{"formula": "a-InGaZnO4 at a low density of 5.53 g/cm³", "case": "O atom (bonded to 1 In, 1 Ga and 1 Zn at 1.81 to 2.16 Å), no defects, quench #7", "xc": "r²SCAN with semicore states", "remark": "such values missed their lab check; a learned potential made the glass", "¹⁷O quadrupolar coupling constant C_Q [MHz]": 5.45}